Computed values

formula  space group  case  theory  remark  calculated direct band gap [eV]  experiment
ZnSn3O4  I4mm  +1% uniaxial strain along [001]  PBE+U+D3(BJ)-ATM  doubtful: the k-points may have missed a band edge, or a crossing of bands  1.977  -
ZrCl4  P2/c  -  HSE  -  4.878  -
Cd2HgSeTe2  P3m1  (0001)-plane biaxial strain: +0.75%  PBEsol0  -  0.940  -
ReO3-type WO3  -  -  GGA-PBE  -  1.596  WO3 (P21/c): smallest direct gap 3.5 eV (direct optical gap, photoelectrochemical)
PbSrSn2Se6  Imm2  -  HSEsol  -  0.565  -
zinc-blende SnC  F-43m  -  GW (G0W0@PBE)  -  1.300  -
ScGaAl2O6  P-3m1  -  HSE  -  4.883  -
zinc-blende CuCl  F-43m  -  r2SCAN+D3(BJ)  -  0.969  band gap 3.4 eV (direct)
InGa2B3N6  P3m1  pressurized to 4.5 GPa  vdW-DF2  -  0.716  -
ZrS2  I4_1/amd  -  HSE  -  1.609  -
LuCu2InO4  P-3m1  -  r2SCAN+D3(BJ)  -  1.385  -
SnGeSeS3  P1  -1.5% uniaxial strain along [001]  GW (G0W0@PBE)  -  2.879  -
ZrSnS3Se  P3m1  -  GW (G0W0@PBE)  -  1.979  -
Pb2HfTiO6  P4/mmm  -  HSE  doubtful: the step to a band edge, which was taken from another method's bands, may not hold here  3.584  -
K2CuSbBr6  Fm-3m  -  GGA-PBE  -  1.429  -
HfSi3O8  Fmm2  at 6 GPa  HSE06@PBE  -  6.598  -